diamond-cubic germanium in #227, neutral lattice vacancy, 32-atom supercell by GFN1-xTB (tight binding) → average DOS within approximately ±0.4 eV of the Fermi level 0.296 states/eV per atom
NbW$_2$(100) in #69, slab thickness = 4.8 Å by GGA-PBE → computed energy band gap 0.0 eV
aluminium in #225, substitutional Si atom, substituted fraction x = 1/27 by GGA-PBE (remark: doubtful: the k-mesh, or the interpolation on it, may be too coarse) → energy of substitution 0.5 eV
Ac$_4$O$_4$BrCl$_3$ in #107 by MACE-MPA-0+D3(BJ) (machine-learned potential) → highest Γ-point phonon frequency of the simulation cell 495.5 cm⁻¹, energy of mixing ΔE$_{mix}$ (reference states: AcOCl and AcOBr, both in space group P4/nmm) 5.38 meV per atom